Computed values

| Compound | Symmetry | Method | Result |
|---|---|---|---|
| K4(CO3)2·3H2O | C2/c, #15 | r²SCAN and r²SCAN+rVV10 | low-frequency dielectric constant 6.4 |
| PtInF6 | P-1, #2 | HSE | optical dielectric constant 2.69; optical index n 1.64; Δn 0.073; below-bandgap Fresnel reflectance 0.059; high-frequency polarizability α_∞ 9.53 Å³ per formula unit |